DFT results

Si(100)-2×1 fully covered by F-Si-Si-F dimers, one impact of a neutral 25 eV Ne atom, incident at 0° to the surface normal, trajectory 1.31 Å and 0.63 Å from two Si atoms at depths of 2.5 Å and 3.9 Å below the top respectively, 0 K slab, snapshot at peak projectile force | PBEsol on r2SCAN geometries (remark: not checked against measurements; one trajectory, not a mean) | potential energy (relative to the slab at rest and the projectile far away): 13.74 eV